DFT results

Task: estimate the rev-vdW-DF2//r2SCAN+rVV10 result for the reaction O-H* + O-SiCl3* → (O)2SiCl2* + HCl (later ligand exchange; following O-H* + SiCl4 → O-SiCl3* + HCl; the grafted Si is bonded to one O of the surface) on OH-terminated amorphous SiO2 (4.1 OH/nm²) (1.45 nm² surface cell) (remark: r2SCAN+rVV10 missed its lab check on barriers; one patch of a glass that a learned potential made).
Answer: Ea 1.08 eV and ΔE‡_rev (adsorbed products) 0.96 eV

Q: What does rev-vdW-DF2//r2SCAN+rVV10 give for the reaction SiHCl3(g) → SiHCl2* + Cl* (dissociative adsorption) at the two atoms of the upper terrace's last dimer (bare Si and bare Si) on otherwise H-covered Si(001)-2×1 with rebonded SB steps (4.73 nm² cell) (remark: r2SCAN+rVV10 missed its lab check on barriers; a bare dimer is flat rather than buckled in some state)?
A: The energy barrier measured from the adsorbed state is 0.20 eV, the TS energy vs. separated reactants is -0.12 eV, the energy barrier of the reverse step is 2.09 eV and the energetic span δE, max(Ej − Ei) with state j after state i is 0.20 eV.